DFT results

When the (001) surface of CaZnF4 (space group I41/a) (8.4 Å film) is calculated with DFT-LDA, the ionization energy is 8.68 eV. We ran PET-MAD-S 1.6 (machine-learned potential) on a (10-10) slab of AuAgSn2 (space group P-3m1) (14.9 Å film) and found that its surface energy γ is 0.69 J/m2. When a (010) slab of Ta3B4 (space group Immm) (4.9 Å film) is calculated with GGA-PBE (remark: doubtful: it includes the strain energy of another functional's geometry), the surface energy γ is 3.76 J/m2. When the (11-20) surface of GaAlNAs (space group P3m1) (7.1 Å film) is calculated with GGA-PBEsol, the electron affinity is 4.49 eV.